Calculated properties

Formula; Space group; Case; Method; Remark; Result
GaN; -; As_i, charge +3; PBEsol (partly with r²SCAN force constants) + T-matrix; "not checked against measurements; the defect's scattering is probably a little low; a charged defect's resonance can depend on the cell's size; rough, as an atom is too loosely held to be harmonic"; ν_res, lowest resonant scattering frequency of phonons, sharp or broad, from phase shifts 0.31 THz
inward S diffusion at stepped Rh(211); -; 1.4 S atoms/nm², from its most stable site on the surface to that up to 2.15 Å deep; r²SCAN+rVV10 + harmonic transition-state theory on rescaled rev-vdW-DF2 geometries and vibrations; "not checked against measurements; the slab may have a lower magnetic state; rough, as the saddle is mainly a motion of other atoms; the saddle leads to a state with a displaced host atom"; "log10 k (k in s⁻¹) at 200 °C -18.7; log10 k (k in s⁻¹) at 300 °C -13.3; log10 k (k in s⁻¹) at 400 °C -9.5"
amorphous In-Ga oxide (In:Ga = 3:1); -; "In atom (bonded to 5 O; to 6 O without the defect; 3.20 Å from the defect) at interstitial H (charge +1; as a hydroxyl; nearest metals Ga at 2.5 Å, In at 2.5 Å, In at 2.6 Å, In at 2.6 Å and In at 3.1 Å)"; DFT-r2SCAN; "not checked against measurements; a learned potential made the glass; without the cell's charged background, about 0.2 eV higher per unit of positive charge; with the core hole its sign may differ"; "initial-state In 1s core-level binding energy shift relative to the In average in the defect-free film -0.24 eV; ΔEB(In 1s, initial state) with respect to the same site in the defect-free cell -0.05 eV"
wurtzite AlN doped with Si (6.25% of cation sites), charge-compensated by cation vacancies (2.08% of cation sites); -; (0001) film at +2% biaxial strain, one quasi-random Al44Si3N48 cell, uniform polarization reversal through the layered hexagonal structure; DFT-PBEsol; not checked against measurements; "barrier height for polarization switching 237.5 meV per formula unit; end-point energy difference of the switching path (final minus initial) at fixed dopant arrangement -0.3 meV per formula unit; half the switched polarization along c 125.8 μC cm⁻²"
perovskite BaZrO3:(Bi,K) with 1 Bi and 1 K on the Ba sublattice, 8 formula units; -; lowest arrangement found, stress-free, space group Pm, pseudocubic axes a ≤ b ≤ c, single domain at 0 K and fixed strain; DFT-PBEsol; "the same calculation in r2SCAN+rVV10 missed its lab check; the cell is polar, so this may be a frozen ferroelectric's response"; "avg. static dielectric constant κ 44.6; static εr (E ∥ a) 45.8; static dielectric constant along b 45.1; static permittivity εc 42.8"
near-interfacial V_Si center in a HfO2-on-Si(001) stack; -; 0.3 Å into the Si from interface 2, the lower (001) face of Si against HfO2, at a site bonded to 2 O + 2 Si; TASK; "one site in one model; includes a wider rearrangement of the stack; not converged with the cell's size; the same calculation in HSE06 missed its lab check"; "effective correlation energy U_eff at charge state -1 -0.01 eV; effective correlation energy U_eff at charge state -2 0.49 eV"
amorphous indium gallium zinc oxide with an atomic ratio of In:Ga:Zn = 1:3:2; -; "Ga atom (bonded to 4 O; 3.68 Å from the defect) at interstitial H (charge -1; as H on metal; nearest metals Zn at 1.7 Å, Zn at 1.7 Å, Ga at 2.6 Å, Ga at 3.0 Å and Zn at 3.6 Å)"; HSE06 on r²SCAN geometries; "such values missed their lab check; a learned potential made the glass; usually not the lowest form at this charge"; gallium-71 quadrupolar coupling C_Q 17.0 MHz
p(2×2) buckled-dimer reconstruction of clean Si(100); -; "band of the antisymmetric Si-C stretch of CH3 bonded to Si (mixed with the rock of CH3 bonded to Si; 2 modes per cell) at the reacting site after the step SiMe3(NMe2) → SiMe3* + NMe2*, 1.2 nm² cell"; DFT-PBEsol; "not checked against measurements; the product may have lower forms; rough, from few k-points"; sum of the two in-plane components of the infrared intensity per cell 36 km/mol
reaction of adsorbed Si3H8 with adsorbed bromine to form adsorbed SiH3SiH2SiH2 and adsorbed HBr on Si/Ti-terminated C54-TiSi2(131), with cell axes ordered a < b < c; -; -; r²SCAN+rVV10//rev-vdW-DF2; "the same calculation in rev-vdW-DF2 missed its lab check; the saddle has no imaginary mode on a rigid slab; close to its periodic image, so may depend on the cell's size"; activation barrier with respect to the separately adsorbed reactants 2.22 eV
sapphire (Al2O3); -; F_O–F_O complex, charge -1, spin 1/2, about C1 symmetry, nucleus: Al with 5 O at 1.84 to 2.06 Å, 2.61 Å from the atom with the most spin; DD-PBE0 on HSE06 geometries; this charge is never the stable one; "²⁷Al nuclear quadrupole coupling constant (NQCC) -8.95 MHz; site spin magnetisation (Voronoi-cell integration) 0.208 electrons"
AlN; P6_3mc; Ti substituting for Al at an a-type threading edge dislocation (TED), Burgers vector 1/3⟨11-20⟩, line along [0001], glide plane (1-100), core structure: 4 ring, one defect per 10.0 Å of line; DFT-r2SCAN; not checked against measurements; "charge transition level ε(+1/0) at the dislocation core, relative to the bulk VBM 2.25 eV; bulk defect level (+1/0) above Ev 3.23 eV; bulk defect level (0/-1) above Ev 4.37 eV"
a shorted capacitor of tetragonal (P4mm) PbTiO3 (001) between Fe(001) electrodes; -; 17 cation planes thick, ending in TiO2, bcc Fe strained to fit the film, abrupt single-domain model; r²SCAN+rVV10; "this method missed its lab check; carriers spilled into the film in r2SCAN+rVV10, so barriers and fields reflect a pinned band edge, not the interface; electrons in the film probably pin an interface's barrier; includes any change in the interface's bonding"; switching-induced shift of the electron injection barrier (P away from minus toward the electrode) 0.42 eV
α-cristobalite SiO2(101) with 4.9 single silanols per nm²; -; band of the Hf-Cl stretch of Cl bonded to Hf (2 modes per cell) at the reacting site after the step O-HfCl3* + H2Se → O-HfCl2(SeH)* + HCl (earlier: HfCl4 binds at O-H and loses Cl as HCl), 1.6 nm² cell; HSE06-D3(BJ); "such values missed their lab check in r2SCAN+rVV10; the product may have lower forms; less sure, as it couples to atoms that were held"; intensity-weighted mean harmonic frequency 359 1/cm
Ga7AlAs8; F-43m; interstitial Ta, an ordered alloy; r²SCAN with HSE06 band edges; "a lower state may be missing; such peaks were too low in GaN"; Eem (radiative h⁺ capture, initial charge +1) 0.63 eV
*CH2CHO + *O → *CH2CO + *OH on Pt(111); -; -; harmonic transition-state theory on optB88-vdW//rev-vdW-DF2; the same calculation in rev-vdW-DF2 missed its lab check on barriers; "log10 of the forward rate constant in s⁻¹ at 200 °C, per site at unit coverages 2.3; log10 of the forward rate constant in s⁻¹ at 300 °C, per site at unit coverages 4.3; log10 of the forward rate constant in s⁻¹ at 400 °C, per site at unit coverages 5.7; common logarithm of the rate constant of the back reaction in s⁻¹ per site, at 300 °C and unit coverages -1.2"
TaN; P-6m2; Li solute, rich limits set by the pure elements or spontaneous vacancies, ignoring other compounds; RPBE on r²SCAN geometries; "the same calculation in r2SCAN missed its lab check; a structure wasn't relaxed in its final electronic state; this route is in doubt"; "equilibrium activation energy Q for diffusion via Ta vacancies in the Ta-rich limit, measured from its lowest-energy site 4.96 eV; equilibrium activation energy for diffusion by the Ta vacancy mechanism, relative to its most stable site (N-rich limit) 3.07 eV"